Calculations on a single Zr adatom on Os(0001) with r2SCAN+rVV10 yield a nearest Os neighbor distance in the transition-state geometry of the most favorable hop of 2.50 Å, a height above the topmost atom of the clean surface at the saddle point of the lowest-barrier hop of 2.04 Å, a Bader charge at the transition state of the lowest-barrier hop of 1.32 e and an absolute value of the Hirshfeld-projected spin moment on the adatom, easiest-hop TS of 0.00 μB.